Calculated properties

SCAN gives GaB₂NSb₂ [#156] a density of electronic states g(E) within roughly 0.2 eV on either side of the Fermi level of 0.077 states/eV per atom.